Simulation summary

1. Mg₂Si (P4/nmm, no. 129), (100)-oriented surface, 4.1 Å film: DFT (PBEsol) work function 3.22 eV